{"compound": "Hg₄SeS₃", "space_group": "P-43m", "method": "AM05", "energy of mixing ΔE_mix (reference states: HgSe and HgS, both in space group F-43m) [meV atom⁻¹]": 4.748}